First-principles data

ordered Cs0.25K0.75Br in Im-3m, no. 229 by SevenNet-l3i5 (machine-learned potential) => K0 15 GPa
orthorhombic tantalum nickel selenide, two-dimensional crystal, 1-layer by PBE+D3(BJ) => work function 4.91 eV